At the transition-state theory on optB88-vdW//r2SCAN+rVV10 (no better than guessing on published processes) level, the initial uptake of bis(cyclopentadienyl)ruthenium after the inhibitor pyridine (100 Pa; a full layer wherever it stays) on bare Cu(111) versus methylated amorphous SiO2 (a model of SiOCH), with 2.8 Si-CH3 and 1.4 OH per nm² (precursor at 10 Pa) (remark: r2SCAN+rVV10 missed its lab check on sticking probabilities; first steps on ideal surfaces, not a film's selectivity; one patch of a glass that a learned potential made; the slab may have a lower form; this approach missed its lab check on selectivity; uptake on Cu(111) is rough; uptake on SiOCH may be too low) shows a log10 of the Cu(111)/SiOCH uptake rate ratio at 150 °C of 11.2, a log10 of the Cu(111)/SiOCH uptake rate ratio at 250 °C of 8.3 and a log10 of the Cu(111)/SiOCH uptake rate ratio at 350 °C of 6.5.